DFT results

| Compound | Symmetry | System | Theory | Remark | Defect formation energy [eV] |
|---|---|---|---|---|---|
| 4H-Ge | - | neutral Ge interstitial (Ge_i), 32-atom cell, from the pure elements | GGA-PBEsol | doubtful: it includes the strain energy of another functional's geometry | 2.1 |
| NbS4W | Pmmn, No. 59 | neutral antisite W on the Nb sublattice (W_Nb), 24-atom cell, from the pure elements | MACE-MPA-0 (machine-learned potential) | doubtful: it includes the strain energy of another functional's geometry | 0.7 |
| α-CoNaO2 | - | neutral Na-site vacancy (V_Na), 28-atom cell, from the pure elements | WC | doubtful: it includes the strain energy of another functional's geometry | 1.6 |
| In5Al3P2Sb6 | Pm | neutral In-on-Sb antisite (site 4 of 6), 32-atom cell, from the pure elements | SevenNet-l3i5 (machine-learned potential) | - | 0.9 |